At the harmonic transition-state theory on r2SCAN+rVV10//rev-vdW-DF2 level, the reaction Al(Cp)* → Al* + (Cp)* on Al/Ru-terminated RuAl(110) (remark: the same calculation in rev-vdW-DF2 missed its lab check on barriers; an adsorbate's ring lies on the surface, and has nearly left its metal; the slab's lower magnetic state isn't used) shows a lg(k_fwd/s⁻¹) at 200 °C of 10.4, a lg(k_fwd/s⁻¹) at 300 °C of 11.0 and a lg(k_fwd/s⁻¹) at 400 °C of 11.5. At the harmonic transition-state theory on RPBE//rev-vdW-DF2 level, the reaction Mo(CH2CHCH2)Cp(CO)2* + O* → Mo(CH2CCH2)Cp(CO)2* + OH* on Mo(321) precovered with 10.8 O per nm² (1.67 nm² cell) (remark: an adsorbed state may be short-lived; it may split as it lands; the barrier may be far too high, as the path may not begin at the reactant's lowest pose; may be too fast, as any rise to the separated fragments isn't counted) shows a log10(k_f/s⁻¹) at 200 °C, per site at unit coverages of -38.4, a log10(k_f/s⁻¹) at 300 °C, per site at unit coverages of -30.0 and a log10(k_f/s⁻¹) at 400 °C, per site at unit coverages of -24.1. At the harmonic transition-state theory on optB88-vdW//rev-vdW-DF2 level, the reaction Al(C2H5)(dmap)* → Al(C2H5)* + dmap* on Al/Cu-terminated θ-CuAl2(101) (dmap: 1-dimethylamino-2-propoxide) (remark: the same calculation in rev-vdW-DF2 missed its lab check on barriers) shows a lg(k_fwd/s⁻¹) at 200 °C of -1.5, a lg(k_fwd/s⁻¹) at 300 °C of 1.2, a lg(k_fwd/s⁻¹) at 400 °C of 3.1 and a 300 °C reverse rate constant per site at unit coverages, log10(k/s⁻¹) of 4.9. At the harmonic transition-state theory on optB88-vdW//rev-vdW-DF2 level, the reaction Ni(CH2CHCH2)(Cp)* → Ni(CH2CHCH)(Cp)* + H* on Si-terminated NiSi2(111) precovered with 5.2 CH2CHCH2 per nm² (1.15 nm² cell) (remark: the same calculation in rev-vdW-DF2 missed its lab check on clean surfaces' barriers; the surface itself rearranges; the layer rearranges into a lower form than its reference; the layer has a lower arrangement that the search missed; counts from the reactant's rearranged layer; the top may be too high, as its layer is in a higher form than the reactant's; the search may have missed a lower arrangement of the layer; may be too fast, as any rise to the separated fragments isn't counted) shows a lg(k_fwd/s⁻¹) at 200 °C of -7.7, a lg(k_fwd/s⁻¹) at 300 °C of -4.2 and a lg(k_fwd/s⁻¹) at 400 °C of -1.8. According to harmonic transition-state theory on optB88-vdW//rev-vdW-DF2, the dissociation of adsorbed HCOOH into adsorbed HCOO and H on CO-precovered Rh(211) (9.4 CO per nm²) (1.07 nm² cell) (remark: the same calculation in rev-vdW-DF2 missed its lab check on clean surfaces' barriers) has a lg(k_fwd/s⁻¹) at 200 °C of 1.3, a lg(k_fwd/s⁻¹) at 300 °C of 3.1, a lg(k_fwd/s⁻¹) at 400 °C of 4.4, a 300 °C reverse rate constant per site at unit coverages, log10(k/s⁻¹) of 5.9 and a log10(reaction probability per collision from the gas) at 300 °C, site blocking by the layer ignored of -7.2. At the harmonic transition-state theory on r2SCAN+rVV10//rev-vdW-DF2 level, the reaction Ir(MeCp)(cod)* → Ir(cyclo[C(CH2)CHCHCHCH])(cod)* + H* on Ir(100) (cod: 1,5-cyclooctadiene) (remark: the same calculation in rev-vdW-DF2 missed its lab check on barriers) shows a lg(k_fwd/s⁻¹) at 200 °C of 8.0, a lg(k_fwd/s⁻¹) at 300 °C of 8.9, a lg(k_fwd/s⁻¹) at 400 °C of 9.5 and a log10 of the reactive sticking coefficient at 300 °C of 0.0. According to harmonic transition-state theory on r2SCAN+rVV10//rev-vdW-DF2, the CH3CCH3* → CH3CCH2* + H* step on a η2-CuAl(001) slab with Al/Cu termination, Miller indices referred to axes b < c < a (remark: the same calculation in rev-vdW-DF2 missed its lab check on barriers) has a lg(k_fwd/s⁻¹) at 200 °C of 3.9, a lg(k_fwd/s⁻¹) at 300 °C of 5.6, a lg(k_fwd/s⁻¹) at 400 °C of 6.8 and a 300 °C reverse rate constant per site at unit coverages, log10(k/s⁻¹) of 5.2. At the harmonic transition-state theory on rev-vdW-DF2 level, the reaction Sc(Me-amd)Cp2* → ScCp2* + Me-amd* on Al/Sc-terminated Al3Sc(111) precovered with 2.0 (Cp) per nm² (2.03 nm² cell, Me-amd: N,N'-dimethylacetamidinate) (remark: this method missed its lab check on clean surfaces' barriers; the barrier may be too high, as the path starts above the reactants' lowest state; the layer rearranges into a higher form than its reference, and a lower one may exist; DFT didn't follow the whole path; may be too fast, as any rise to the separated fragments isn't counted) shows a lg(k_fwd/s⁻¹) at 200 °C of -18.2, a lg(k_fwd/s⁻¹) at 300 °C of -13.3, a lg(k_fwd/s⁻¹) at 400 °C of -9.8 and a log10(reaction probability per collision from the gas) at 300 °C, site blocking by the layer ignored of -23.4. At the harmonic transition-state theory on rev-vdW-DF2 level, the dissociation of adsorbed SiH(CH3)3 into adsorbed Si(CH3)3 and H on CH3-precovered Ru(0001) (5.9 CH3 per nm²) (1.02 nm² cell) (remark: this method missed its lab check on clean surfaces' barriers; an adsorbed state may be short-lived; may be too fast, as any rise to the separated fragments isn't counted) shows a lg(k_fwd/s⁻¹) at 200 °C of 8.7, a lg(k_fwd/s⁻¹) at 300 °C of 9.2 and a lg(k_fwd/s⁻¹) at 400 °C of 9.5. At the harmonic transition-state theory on rev-vdW-DF2 level, the reaction Ni(Me-amd)2* → Ni(CH3NC(CH3)NCH2)(Me-amd)* + H* on Al-terminated Ni2Al3(10-11) (Me-amd: N,N'-dimethylacetamidinate) (remark: this method missed its lab check on barriers; the barrier may be too low, as DFT didn't follow the whole path) shows a lg(k_fwd/s⁻¹) at 200 °C of 0.5, a lg(k_fwd/s⁻¹) at 300 °C of 2.8, a lg(k_fwd/s⁻¹) at 400 °C of 4.4, a 300 °C reverse rate constant per site at unit coverages, log10(k/s⁻¹) of -3.6 and a log10 of the reactive sticking coefficient at 300 °C of 0.0. According to harmonic transition-state theory on rev-vdW-DF2, the reaction CH3CH2CH2* → CH3CHCH2* + H* on Al-terminated D023-ZrAl3(110) (remark: this method missed its lab check on barriers) has a lg(k_fwd/s⁻¹) at 200 °C of 3.4, a lg(k_fwd/s⁻¹) at 300 °C of 5.1, a lg(k_fwd/s⁻¹) at 400 °C of 6.2 and a 300 °C reverse rate constant per site at unit coverages, log10(k/s⁻¹) of 5.5. According to harmonic transition-state theory on r2SCAN+rVV10//rev-vdW-DF2, chlorine abstraction from adsorbed Al(CH3CH(CH2)CH3)3Cl by the aluminum/iridium-terminated (110) face of IrAl to leave Al(CH3CH(CH2)CH3)3 and Cl on the surface (remark: the same calculation in rev-vdW-DF2 missed its lab check on barriers; a bond is so stretched that an adsorbate may be little more than its pieces; the saddle has no imaginary mode on a rigid slab; the barrier may be too low, as DFT didn't follow the whole path) has a lg(k_fwd/s⁻¹) at 200 °C of 7.7, a lg(k_fwd/s⁻¹) at 300 °C of 8.7 and a lg(k_fwd/s⁻¹) at 400 °C of 9.4. According to harmonic transition-state theory on RPBE//rev-vdW-DF2, the surface reaction SiClF3_ads → SiClF2_ads + F_ads on Ti5Si3(0001), Si/Ti termination (remark: the program warned about an electronic state; the barrier may be too low, as DFT didn't follow the whole path) has a lg(k_fwd/s⁻¹) at 200 °C of 12.1, a lg(k_fwd/s⁻¹) at 300 °C of 12.3, a lg(k_fwd/s⁻¹) at 400 °C of 12.4, a 300 °C reverse rate constant per site at unit coverages, log10(k/s⁻¹) of 0.4 and a log10 of the reactive sticking coefficient at 300 °C of 0.0. At the harmonic transition-state theory on optB88-vdW//rev-vdW-DF2 level, the splitting of adsorbed Si2H6 into adsorbed SiH3SiH2 and one hydrogen adatom on the silicon-terminated (210) face of TiSi (axis lengths b < c < a) (remark: the same calculation in rev-vdW-DF2 missed its lab check on barriers; an adsorbate has partly split; the barrier may be far too high, as the path may not begin at the reactant's lowest pose; no saddle, as the path falls straight to the products) shows a lg(k_fwd/s⁻¹) at 400 °C of 10.4. According to harmonic transition-state theory on optB88-vdW//rev-vdW-DF2, the elementary step SiH3Cl* → SiH3* + Cl* on RuSi(110) (CsCl structure, Ru/Si termination) precovered with 14.4 Si nm⁻² (0.97 nm² cell) (remark: the same calculation in rev-vdW-DF2 missed its lab check on clean surfaces' barriers) has a lg(k_fwd/s⁻¹) at 200 °C of 2.5, a lg(k_fwd/s⁻¹) at 300 °C of 4.2, a lg(k_fwd/s⁻¹) at 400 °C of 5.3 and a log10 of the reactive sticking coefficient at 300 °C of -7.7. At the harmonic transition-state theory on RPBE//rev-vdW-DF2 level, the reaction AlH(CH3)2* → AlH(CH3)* + CH3* on Al/Co-terminated CoAl(110) precovered with 6.6 CH3 per nm² (0.91 nm² cell) (remark: the layer rearranges into a higher form than its reference, and a lower one may exist; the saddle has no imaginary mode on a rigid slab) shows a lg(k_fwd/s⁻¹) at 200 °C of -0.7, a lg(k_fwd/s⁻¹) at 300 °C of 1.5, a lg(k_fwd/s⁻¹) at 400 °C of 3.1 and a 300 °C reverse rate constant per site at unit coverages, log10(k/s⁻¹) of 3.8. According to harmonic transition-state theory on optB88-vdW//rev-vdW-DF2, the reaction Hf(cyclo[CCHCHCHCH])Cp(NH)Cl* → Hf(cyclo[CCHCHCHCH])CpCl* + NH* on Hf/N-terminated HfN(100) (remark: the same calculation in rev-vdW-DF2 missed its lab check on barriers) has a lg(k_fwd/s⁻¹) at 200 °C of -3.6, a lg(k_fwd/s⁻¹) at 300 °C of -0.7, a lg(k_fwd/s⁻¹) at 400 °C of 1.3 and a 300 °C reverse rate constant per site at unit coverages, log10(k/s⁻¹) of 8.2. According to harmonic transition-state theory on rev-vdW-DF2, the reaction CH3C(CH2)O* → CH2C(CH2)O* + H* on Pt(111) (remark: this method missed its lab check on barriers) has a lg(k_fwd/s⁻¹) at 200 °C of 5.8, a lg(k_fwd/s⁻¹) at 300 °C of 6.9, a lg(k_fwd/s⁻¹) at 400 °C of 7.7 and a 300 °C reverse rate constant per site at unit coverages, log10(k/s⁻¹) of 4.8. At the harmonic transition-state theory on optB88-vdW//rev-vdW-DF2 level, the reaction SiCl2F2* → SiClF2* + Cl* on Si-terminated Mo5Si3(110) (remark: the same calculation in rev-vdW-DF2 missed its lab check on barriers) shows a lg(k_fwd/s⁻¹) at 200 °C of 6.3, a lg(k_fwd/s⁻¹) at 300 °C of 7.3, a lg(k_fwd/s⁻¹) at 400 °C of 8.0, a 300 °C reverse rate constant per site at unit coverages, log10(k/s⁻¹) of -4.0 and a log10 of the reactive sticking coefficient at 300 °C of -5.3. At the harmonic transition-state theory on RPBE//rev-vdW-DF2 level, the reaction SiBr3CH3* → SiBr2CH3* + Br* on Si-terminated ZrSi2(021) (axes c < a < b) (remark: the saddle is mainly another motion than the bond's breaking; the reactant is unbound in this method, so this means little) shows a lg(k_fwd/s⁻¹) at 200 °C of 6.7, a lg(k_fwd/s⁻¹) at 300 °C of 7.7 and a lg(k_fwd/s⁻¹) at 400 °C of 8.3. At the harmonic transition-state theory on r2SCAN+rVV10//rev-vdW-DF2 level, the reaction WOCl4* → WCl4* + O* on Si-terminated tetragonal WSi2(112) precovered with 14.5 Si per nm² (1.24 nm² cell) (remark: the same calculation in rev-vdW-DF2 missed its lab check on clean surfaces' barriers; the surface itself rearranges; the layer rearranges into a lower form than its reference; the barrier may be too high, as the path starts above the reactants' lowest state; the saddle has no imaginary mode on a rigid slab; the search may have missed a lower arrangement of the layer; further bonds break past the saddle) shows a lg(k_fwd/s⁻¹) at 200 °C of 7.0, a lg(k_fwd/s⁻¹) at 300 °C of 8.1 and a lg(k_fwd/s⁻¹) at 400 °C of 8.8. According to harmonic transition-state theory on rev-vdW-DF2, the reaction Ni(acac)2* → Ni(CH3C(O)CC(CH3)O)(acac)* + H* on Al/Ni-terminated NiAl(110) precovered with 4.9 C2H5 per nm² (1.64 nm² cell, acac: acetylacetonate) (remark: this method missed its lab check on clean surfaces' barriers; may be too fast, as any rise to the separated fragments isn't counted) has a lg(k_fwd/s⁻¹) at 200 °C of -10.5, a lg(k_fwd/s⁻¹) at 300 °C of -6.9, a lg(k_fwd/s⁻¹) at 400 °C of -4.3 and a log10(reaction probability per collision from the gas) at 300 °C, site blocking by the layer ignored of -18.8. At the harmonic transition-state theory on RPBE//rev-vdW-DF2 level, the reaction Ti(C6H6)2* → Ti(C6H6)* + C6H6* on Si-terminated C49-TiSi2(021) (axes a < c < b) (remark: the path may rise further; only an estimate, as no saddle converged; the reactant is unbound in this method, so this means little) shows a lg(k_fwd/s⁻¹) at 200 °C of 9.2, a lg(k_fwd/s⁻¹) at 300 °C of 9.8 and a lg(k_fwd/s⁻¹) at 400 °C of 10.2. At the harmonic transition-state theory on r2SCAN+rVV10//rev-vdW-DF2 level, SiH2Cl2* → SiHCl2* + H* on Si-terminated RhSi(011) (MnP type, b < a < c) with 8.8 Cl nm⁻² preadsorbed (1.58 nm² cell) (remark: the same calculation in rev-vdW-DF2 missed its lab check on clean surfaces' barriers) shows a lg(k_fwd/s⁻¹) at 200 °C of 2.0, a lg(k_fwd/s⁻¹) at 300 °C of 3.7, a lg(k_fwd/s⁻¹) at 400 °C of 4.8 and a log10(reaction probability per collision from the gas) at 300 °C, site blocking by the layer ignored of -9.6. At the harmonic transition-state theory on rev-vdW-DF2 level, the reaction HMe-amd* → Me-amd* + H* on Ni/Si-terminated NiSi(010) (axes b < a < c) (HMe-amd: N,N'-dimethylacetamidine, Me-amd: N,N'-dimethylacetamidinate) (remark: this method missed its lab check on barriers) shows a lg(k_fwd/s⁻¹) at 200 °C of 6.1, a lg(k_fwd/s⁻¹) at 300 °C of 7.4, a lg(k_fwd/s⁻¹) at 400 °C of 8.4, a 300 °C reverse rate constant per site at unit coverages, log10(k/s⁻¹) of 1.7 and a log10 of the reactive sticking coefficient at 300 °C of 0.0. According to harmonic transition-state theory on rev-vdW-DF2, the reaction Hf(CH3O)(MeCp)2(CH3)* → Hf(cyclo[C(CH2)CHCHCHCH])(CH3O)(MeCp)(CH3)* + H* on Si-terminated HfSi(210) (axes b < c < a) (remark: this method missed its lab check on barriers) has a lg(k_fwd/s⁻¹) at 200 °C of 3.7, a lg(k_fwd/s⁻¹) at 300 °C of 5.3, a lg(k_fwd/s⁻¹) at 400 °C of 6.4 and a log10 of the reactive sticking coefficient at 300 °C of -0.3. According to harmonic transition-state theory on optB88-vdW//rev-vdW-DF2, the MoF4–F bond-breaking step MoF5* → MoF4* + F* on Si-terminated t-MoSi2(112) with 3.2 N(CH3)2 nm⁻² preadsorbed (1.24 nm² cell) (remark: the same calculation in rev-vdW-DF2 missed its lab check on clean surfaces' barriers; an adsorbed state may be short-lived; it may split as it lands; no saddle, as the path falls straight to the products; may be too fast, as any rise to the separated fragments isn't counted; further bonds break past the saddle) has a lg(k_fwd/s⁻¹) at 200 °C of 10.5, a lg(k_fwd/s⁻¹) at 300 °C of 10.9 and a lg(k_fwd/s⁻¹) at 400 °C of 11.1. According to harmonic transition-state theory on RPBE//rev-vdW-DF2, the reaction W(CH3)2(CH)* → W(CH3)(CH)* + CH3* on W(110) (remark: an earlier saddle may be higher) has a lg(k_fwd/s⁻¹) at 200 °C of 6.3, a lg(k_fwd/s⁻¹) at 300 °C of 7.4, a lg(k_fwd/s⁻¹) at 400 °C of 8.2 and a 300 °C reverse rate constant per site at unit coverages, log10(k/s⁻¹) of 7.6. According to harmonic transition-state theory on r2SCAN+rVV10//rev-vdW-DF2, the reaction Ni(CH2CHCH2)(Cp)* → Ni(cyclo[CCHCHCHCH])(CH2CHCH2)* + H* on Ni-terminated δ-Ni2Si(100) (axes b < a < c) precovered with 5.7 CH3 per nm² (1.05 nm² cell) (remark: the same calculation in rev-vdW-DF2 missed its lab check on clean surfaces' barriers; the layer rearranges into a higher form than its reference, and a lower one may exist; the barrier may be too low, as DFT didn't follow the whole path; may be too fast, as any rise to the separated fragments isn't counted) has a lg(k_fwd/s⁻¹) at 200 °C of 7.5, a lg(k_fwd/s⁻¹) at 300 °C of 8.4 and a lg(k_fwd/s⁻¹) at 400 °C of 9.0. According to harmonic transition-state theory on r2SCAN+rVV10//rev-vdW-DF2, the reaction Ta(NH2)(Cp)* + H* → Ta(NH2)* + CpH* on N-terminated ε-TaN(10-11) (remark: the same calculation in rev-vdW-DF2 missed its lab check on barriers; the surface itself rearranges; a much lower path may exist; the path's real top is probably higher; only an estimate, as no saddle converged) has a log10(k_f/s⁻¹) at 200 °C, per site at unit coverages of -25.3, a log10(k_f/s⁻¹) at 300 °C, per site at unit coverages of -18.5, a log10(k_f/s⁻¹) at 400 °C, per site at unit coverages of -13.7 and a 300 °C reverse rate constant per site at unit coverages, log10(k/s⁻¹) of -5.2. According to harmonic transition-state theory on optB88-vdW//rev-vdW-DF2, the surface reaction SiClF3_ads → SiClF2_ads + F_ads on CoSi2(110), Co/Si termination (remark: the same calculation in rev-vdW-DF2 missed its lab check on barriers; DFT didn't follow the whole path) has a lg(k_fwd/s⁻¹) at 200 °C of 2.3, a lg(k_fwd/s⁻¹) at 300 °C of 3.9, a lg(k_fwd/s⁻¹) at 400 °C of 5.1, a 300 °C reverse rate constant per site at unit coverages, log10(k/s⁻¹) of 0.4 and a log10 of the reactive sticking coefficient at 300 °C of -8.8. At the harmonic transition-state theory on optB88-vdW//rev-vdW-DF2 level, CoH(PF3)4* → CoH(PF3)3* + PF3* on the (100) face of CoSi, Co/Si-terminated, with 6.4 Cl nm⁻² preadsorbed (1.56 nm² cell) (remark: the same calculation in rev-vdW-DF2 missed its lab check on clean surfaces' barriers; may be too fast, as any rise to the separated fragments isn't counted) shows a lg(k_fwd/s⁻¹) at 200 °C of 0.2, a lg(k_fwd/s⁻¹) at 300 °C of 2.4, a lg(k_fwd/s⁻¹) at 400 °C of 4.0 and a log10(reaction probability per collision from the gas) at 300 °C, site blocking by the layer ignored of -9.3.